Calculated properties

Within mTASK, NbI₅ (P1̄) (geometry from r2SCAN plus rVV10 nonlocal correlation) is found to have a theoretical energy band gap of 1.24 eV. When NbI5 (phase not stated) is measured, the band gap is 1.0 eV.

Within HISS, epsilon-FeSi (P2₁3) (single point on the r2SCAN geometry) is found to have a theoretical energy band gap of 0.00 eV. As measured, it has a band gap of 0.06 eV (cubic, approximate, below 100 K; gap closes at higher temperature).